Computed values

Crystal; Symmetry; Case; Theory; Remark; Result
orthorhombic barium titanate; -; applied [010]–[100] shear of +3%; revTPSS; doubtful; "direction-averaged hole mass m_h (harmonic mean) 1.168 m_0; energy difference ΔE with respect to the unstrained lattice 4.338 meV per atom; shear stress 3.712 GPa"
3R-CuCNS; -; -1.6% uniaxial deformation along [11-20]; GLLB-SC; -; direction-averaged hole mass m_h (harmonic mean) 0.726 m_0
K4MgAsP; R3m, #160; -; SCAN; -; direction-averaged hole mass m_h (harmonic mean) 2.219 m_0
AuInS2; P42/m; +1% biaxial strain in the (001) plane; r²SCAN; doubtful: it relaxed to a cell whose proportions differ from the given one's by over 8%; "direction-averaged hole mass m_h (harmonic mean) 2.052 m_0; energy difference ΔE with respect to the unstrained lattice 0.140 meV per atom; average in-plane stress (σ_xx + σ_yy)/2 (tensile > 0) 0.122 GPa"
ordered Al0.5Ga1.5Sn2O7; P1, #1; at the lattice parameters of AlGa3Ge4O14; GGA-PBEsol; doubtful: a control may not isolate what it is meant to, or may not be quite as described; direction-averaged hole mass m_h (harmonic mean) 6.067 m_0
ordered Mg0.5Cd0.5GeO2; Pmm2, #25; -; r²SCAN+D3(BJ); -; "direction-averaged hole mass m_h (harmonic mean) 1.008 m_0; median energy of optical excitations 3.603 eV"
ordered Mg0.5Zn0.25Hg0.25S0.25Se0.75; Pm, #6; under 2 GPa pressure; optB88-vdW; -; direction-averaged hole mass m_h (harmonic mean) 0.309 m_0
LiAgHgSiTe4; Pc, #7; -; r²SCAN; -; direction-averaged hole mass m_h (harmonic mean) 0.358 m_0